Calculated properties

Task: estimate the vdW-DF-cx result for La6CuAuAl6Si4 [P-62m] (remark: doubtful: it includes the strain energy of another functional's geometry).
Answer: energy of mixing from La3CuAl3Si2 and La3AuAl3Si2 in the P-62m structure -1.291 meV/atom